Na2ScSbTe4 (space group P2/m, monoclinic), Pb_Sb, 1/4 substitution
functional: r2SCAN+rVV10
substitution energy: -0.19 eV

CsRb2TaS2Se2 (space group Fmm2)
functional: LDA
energy of formation: -1.36 eV per atom

Ge2Si3C2 (space group R3m, rhombohedral), As_Ge (site 1 of 4), 1/12 substitution
functional: r2SCAN+rVV10
density of states within about 0.4 eV of the Fermi level: 0.145 states/eV per atom

MgZrPdZn (space group F-43m)
functional: HISS
density of states within about 0.2 eV of the Fermi level: 0.390 states/eV per atom
mean Fermi velocity: 5.302 10⁵ m/s